Computed values

compound	case	theory	remark	vibrational frequency in the harmonic approximation [1/cm]	harmonic vibrational frequency upon H-to-D isotopic substitution [1/cm]
α-cristobalite SiO2(101) with 4.9 single silanols per nm²	band of the O-H stretch of weakly hydrogen-bonded OH bonded to Si (one mode per cell) at the reacting site before the step O-SiMe3* + InMe3 → O-InMe2* + SiMe4 (earlier: SiMe3(NMe2) binds at O-H and loses NMe2 as HNMe2), 1.6 nm² cell	r2SCAN+rVV10	such values missed their lab check in r2SCAN+rVV10	3760	2739